First-principles data

Task: estimate the DFT (PBEsol) result for B2 LiPd.
Answer: density of states within about 0.2 eV of the Fermi level 0.344 states/eV per atom, mean Fermi velocity 7.555 10⁵ m/s, shear modulus (Hill average) 34.12 GPa, Young's modulus (Hill average) 90.48 GPa, energy relative to the P-6m2 structure 40.97 meV/atom and Poisson's ratio (Hill average) 0.326

Task: estimate the r2SCAN+rVV10 result for HfSeTe [P-3m1].
Answer: density of states within about 0.2 eV of the Fermi level 0.147 states/eV per atom

Task: estimate the revPBE result for LiAu2H6 [P321].
Answer: density of states within about 0.2 eV of the Fermi level 0.110 states/eV per atom

Task: estimate the rev-vdW-DF2 result for Ge2SbGaTe5 [P3m1] (-3% biaxial strain in the (0001) plane) (remark: doubtful).
Answer: density of states within about 0.2 eV of the Fermi level 0.359 states/eV per atom and energy relative to the unstrained cell 12.18 meV/atom